DFT-r2SCAN run on tetragonal Mn2Rh5Cu (I4/mmm), at 12 GPa (remark: not the ground state) finished: magnetic moment = 0.01 Bohr magnetons per atom
WC run on MgZnSe2 (P3m1) finished: reciprocal of the direction-averaged inverse hole effective mass = 0.339 m₀
r²SCAN+D3(BJ) run on rhombohedral LaF2I (R-3m), -1.5% biaxial strain in the (0001) plane finished: cell volume per atom = 21.6 Å³ per atom
TASK run on trigonal BaOsGeO6 (P312) (remark: doubtful: the gap is so narrow that the bands may be inverted) finished: electron effective mass = 2.60 m₀
DFT-HSE06 run on cubic Hf4Zr4Mo3WIr4 (P-43m), +1.5% biaxial strain in the (001) plane finished: theoretical E_g = 0.00 eV
DFT-PBEsol run on tetragonal NpPd2Si2 (I4/mmm) (remark: not the ground state) finished: transverse elastic wave velocity in the polycrystal = 2.291 km s⁻¹, Debye temperature (elastic) = 300.7 K
DFT-HSE06 run on monoclinic Cu2ZnGeTe4 (C2) (remark: doubtful: it includes the strain energy of another functional's geometry) finished: energy relative to the ordered I-42m structure = -3.629 meV atom⁻¹
HSEsol run on Cu2As2O7 (C2/m) finished: maximum atom-resolved spin moment = 0.771 μB